| Formula | Space group | Method | Nearest-neighbour bond length d(Li–Te) [angstrom] | Nearest-neighbour bond length d(Ag–Te) [angstrom] | Nearest-neighbour bond length d(Tl–Te) [angstrom] |
|---|---|---|---|---|---|
| LiTl2AgTe2 | Ibam | r²SCAN+rVV10 | 2.81 | 2.90 | 3.43 |